DFT results

Compound; System; Theory; Remark; log10 of the forward rate coefficient in s⁻¹ at 200 °C; log10 of the forward rate coefficient in s⁻¹ at 300 °C; log10 of the forward rate coefficient in s⁻¹ at 400 °C
(CH3)2NNH2(ads) → N(CH3)2(ads) + NH2(ads) on EtCp-precovered Rh(111) (1.9 (EtCp) per nm²); 1.57 nm² cell; harmonic transition-state theory on r2SCAN+rVV10//rev-vdW-DF2; "the same calculation in rev-vdW-DF2 missed its lab check on clean surfaces' barriers; the slab's lower magnetic state isn't used; may be too fast, as any rise to the separated fragments isn't counted"; 9.7; 10.3; 10.7
Ir(CH2CHCH2)3* → Ir(CH2CHCH2)2(CH2CHCH)* + H* on Ir(111) precovered with 5.0 O/nm²; 1.61 nm² cell; harmonic transition-state theory on optB88-vdW//rev-vdW-DF2; "the same calculation in rev-vdW-DF2 missed its lab check on clean surfaces' barriers; the barrier may be far too high, as the top wasn't joined to the reactant; the barrier may be too low, as DFT didn't follow the whole path; no saddle, as the path falls straight to the products; may be too fast, as any rise to the separated fragments isn't counted"; 9.2; 9.8; 10.2